DFT results

crystal & symmetry & system & functional & remark & log₁₀ K$_{eq}$ for the pairing reaction X + Y ⇌ XY at 100 °C (dilute limit, concentrations normalized per host atom) & log₁₀ K$_{eq}$ for the pairing reaction X + Y ⇌ XY at 400 °C (dilute limit, concentrations normalized per host atom) \\
\hline
Mo & Im$\bar{3}$m & substitutional Si-Cl pair (both on Mo sites), 108-atom host supercell & RPBE on rescaled r2SCAN geometries & not checked against measurements; may not be converged with the k-mesh; only an order of magnitude, with no vibrational entropy & 1.3 & 1.1 \\